{"compound": "gas-phase dissociative electron attachment e⁻ + ZnMe(NEtMe) → Zn(NEtMe) + CH3⁻", "method": "ωB97M-V//ωB97X-D3(BJ)", "remark": "not checked against measurements", "thermochemical threshold energy at 0 K [eV]": 3.24}
{"compound": "the gas-phase dissociative electron attachment e⁻ + SiH3(vinyl) → SiH2(vinyl) + H⁻", "method": "B2GP-PLYP-D3(BJ)//ωB97X-D3(BJ)", "remark": "not checked against measurements", "thermochemical threshold energy at 0 K [eV]": 3.25}
{"compound": "the gas-phase dissociative ionization e⁻ + HfCl2(OH)2 → HfCl2(OH)⁺ + OH + 2 e⁻", "method": "ωB97M-V//ωB97X-D3(BJ)", "remark": "not checked against measurements", "thermochemical threshold energy at 0 K [eV]": 13.08}
{"compound": "the gas-phase ion-pair formation e⁻ + YHCl2 → YHCl⁺ + Cl⁻ + e⁻", "method": "B2GP-PLYP-D3(BJ)//ωB97X-D3(BJ)", "remark": "not checked against measurements", "thermochemical threshold energy at 0 K [eV]": 8.23}
{"compound": "LaCl₂(PH₃)⁻ formation by electron attachment to gas-phase LaCl₃(PH₃) with loss of a neutral chlorine atom", "method": "CCSD(T)//ωB97X-D3(BJ)", "remark": "not checked against measurements; a ground state's spin is unsure", "thermochemical threshold energy at 0 K [eV]": 4.39}
{"compound": "the gas-phase dissociative ionization e⁻ + TeOF4 → TeF4⁺ + O + 2 e⁻", "method": "B2GP-PLYP-D3(BJ)//ωB97X-D3(BJ)", "remark": "not checked against measurements", "thermochemical threshold energy at 0 K [eV]": 13.93}
{"compound": "gas-phase electron–SnCl(NH₂)₂ collision process yielding the Sn(NH₂)₂⁺ fragment ion, a neutral Cl atom and 2 free electrons", "method": "B2GP-PLYP-D3(BJ)//ωB97X-D3(BJ)", "remark": "not checked against measurements", "thermochemical threshold energy at 0 K [eV]": 10.43}
{"compound": "gas-phase dissociative ionization e⁻ + Si(O)Me → SiMe⁺ + O + 2 e⁻", "method": "B2GP-PLYP-D3(BJ)//ωB97X-D3(BJ)", "remark": "not checked against measurements", "thermochemical threshold energy at 0 K [eV]": 13.07}
{"compound": "gas-phase dissociative electron attachment e⁻ + GeMe3(NH2) → GeMe2(NH2)⁻ + CH3", "method": "PBE0-D3(BJ)//ωB97X-D3(BJ)", "remark": "not checked against measurements", "thermochemical threshold energy at 0 K [eV]": 2.12}
{"compound": "gas-phase dissociative ionization e⁻ + SnF4(OMe2) → SnF4 + Me2O⁺ + 2 e⁻", "method": "B2GP-PLYP-D3(BJ)//ωB97X-D3(BJ)", "remark": "not checked against measurements", "thermochemical threshold energy at 0 K [eV]": 10.76}
{"compound": "gas-phase electron-impact dissociative ionization O₂CH + e⁻ → H⁺ + CO₂ + 2e⁻", "system": "parent molecule: the neutral radical of the formato ligand", "method": "CCSD(T)//ωB97X-D3(BJ)", "remark": "not checked against measurements", "thermochemical threshold energy at 0 K [eV]": 12.97}
{"compound": "the gas-phase dissociative ionization e⁻ + Ga(CH2Ph)Cl2 → GaCl2⁺ + CH2Ph + 2 e⁻", "method": "B2GP-PLYP-D3(BJ)//ωB97X-D3(BJ)", "remark": "not checked against measurements; spin-contaminated", "thermochemical threshold energy at 0 K [eV]": 10.95}
{"compound": "electron-impact fragmentation of AlH₂(PH₃) gas into the anion AlH₂⁻ and the cation PH₃⁺", "method": "PBE0-D3(BJ)//ωB97X-D3(BJ)", "remark": "not checked against measurements", "thermochemical threshold energy at 0 K [eV]": 9.41}
{"compound": "I⁻ production by DEA to gas-phase C₂H₅I with C₂H₅ as the neutral fragment", "system": "parent molecule: iodoethane", "method": "ωB97M-V//ωB97X-D3(BJ)", "remark": "not checked against measurements", "thermochemical threshold energy at 0 K [eV]": -0.64}
{"compound": "the gas-phase ion-pair formation e⁻ + SnH3(NH2) → SnH2(NH2)⁺ + H⁻ + e⁻", "method": "CCSD(T)//ωB97X-D3(BJ)", "remark": "not checked against measurements", "thermochemical threshold energy at 0 K [eV]": 9.30}
{"compound": "gas-phase dissociative electron attachment e⁻ + 4-NCC6H4NH2 → C6H6N⁻ (SMILES Nc1cc[c]cc1) + CN", "system": "parent molecule: 4-aminobenzonitrile", "method": "ωB97M-V//ωB97X-D3(BJ)", "remark": "not checked against measurements; unsure, as CCSD(T) disagrees", "thermochemical threshold energy at 0 K [eV]": 5.17}